formula; symmetry; case; functional; remark; result
La3AsS3; R3c; -; r²SCAN; -; ε_∞ (r2SCAN) 9.43
LaPdBi; P6_3mc; -; r2SCAN+rVV10; -; net magnetization 0.0 μB per atom
Ba4Pd3As3(001) slab; Amm2; -; r²SCAN; -; surface energy γ 0.3 J/m²
TbRu2P2; I4/mmm; H at an interstitial site; GGA-PBE; 4f moments left out; "binding energy (BE) of one additional H atom -0.80 eV; effective volume of one added hydrogen atom 3.4 Å³; M_tot(host cell + one H atom) − M_tot(host cell) 0.00 Bohr magnetons"